{"formula": "Heusler Cu₂CoSn", "case": "at a pressure of 8 GPa", "xc": "TPSS", "electronic density of states near the Fermi level (within about 0.2 eV) [states/eV per atom]": 0.670, "avg. Fermi velocity vF [10⁵ m/s]": 4.239, "electron spin polarization in an energy window around EF [%]": -38.88, "maximum local spin moment [Bohr magnetons]": 0.912}
{"formula": "BiMnO3", "sg": "Pm-3m", "xc": "r2SCAN+rVV10", "remark": "doubtful", "electronic density of states near the Fermi level (within about 0.2 eV) [states/eV per atom]": 0.159}
{"formula": "α′-Ag3In", "sg": "Pm-3m", "xc": "r2SCAN meta-GGA", "electronic density of states near the Fermi level (within about 0.2 eV) [states/eV per atom]": 0.290, "avg. Fermi velocity vF [10⁵ m/s]": 12.69}
{"formula": "CoAgInSb", "sg": "Pmn2₁", "case": "constrained to the CoAgAlSb lattice", "xc": "r2SCAN+rVV10", "electronic density of states near the Fermi level (within about 0.2 eV) [states/eV per atom]": 0.493}
{"formula": "ZnGeAs₂", "sg": "R3m", "xc": "DFT (PBE)", "electronic density of states near the Fermi level (within about 0.2 eV) [states/eV per atom]": 0.172, "avg. Fermi velocity vF [10⁵ m/s]": 4.424, "relative energy vs. the I4̄2d polymorph [meV/atom]": 57.74}
{"formula": "ZrNb₅", "sg": "P2/m", "case": "+1.5% strain along the [010] axis, no transverse cell relaxation", "xc": "r2SCAN meta-GGA", "electronic density of states near the Fermi level (within about 0.2 eV) [states/eV per atom]": 1.424}
{"formula": "LiCo₂Tl", "sg": "P6₃/mmc", "xc": "DFT (PBEsol)", "electronic density of states near the Fermi level (within about 0.2 eV) [states/eV per atom]": 1.083, "electron spin polarization in an energy window around EF [%]": -60.43, "maximum local spin moment [Bohr magnetons]": 1.395}
{"formula": "Pb2ZnS2Te", "sg": "I4mm", "xc": "DFT (PBE)", "electronic density of states near the Fermi level (within about 0.2 eV) [states/eV per atom]": 0.200}
{"formula": "RuNiSi4", "sg": "R-3m", "case": "at 12 GPa", "xc": "AM05", "electronic density of states near the Fermi level (within about 0.2 eV) [states/eV per atom]": 0.302}
{"formula": "TiMoCu", "sg": "F4̄3m", "xc": "LAK", "electronic density of states near the Fermi level (within about 0.2 eV) [states/eV per atom]": 0.182, "avg. Fermi velocity vF [10⁵ m/s]": 3.149, "electron spin polarization in an energy window around EF [%]": 6.73, "maximum local spin moment [Bohr magnetons]": 1.699}
{"formula": "Hf₂SnSe₆", "sg": "Immm", "xc": "DFT (PBE)", "electronic density of states near the Fermi level (within about 0.2 eV) [states/eV per atom]": 0.429}
{"formula": "LiPd", "sg": "P6̄m2", "xc": "DFT (PBEsol)", "electronic density of states near the Fermi level (within about 0.2 eV) [states/eV per atom]": 0.331, "avg. Fermi velocity vF [10⁵ m/s]": 7.451, "Voigt–Reuss–Hill shear modulus [GPa]": 38.74, "VRH Young's modulus [GPa]": 102.0, "single-crystal elastic constant C11 [GPa]": 190.5, "single-crystal elastic constant C12 [GPa]": 92.33}
{"formula": "Ca₂FeMoBi₄", "sg": "P4̄m2", "case": "at a pressure of 6 GPa", "xc": "DFT (PBEsol)", "electronic density of states near the Fermi level (within about 0.2 eV) [states/eV per atom]": 0.619, "electron spin polarization in an energy window around EF [%]": -17.01, "maximum local spin moment [Bohr magnetons]": 2.320}
{"formula": "Ni₂Ge", "sg": "P6₃/mmc", "xc": "DFT (PBE)", "remark": "doubtful: the k-mesh, or the interpolation on it, may be too coarse", "electronic density of states near the Fermi level (within about 0.2 eV) [states/eV per atom]": 0.654}
{"formula": "InScPI", "sg": "P4mm", "xc": "rev-vdW-DF2", "electronic density of states near the Fermi level (within about 0.2 eV) [states/eV per atom]": 0.100}
{"formula": "HfTa₂C₂Si", "sg": "P3m1", "xc": "DFT-LDA", "electronic density of states near the Fermi level (within about 0.2 eV) [states/eV per atom]": 0.419}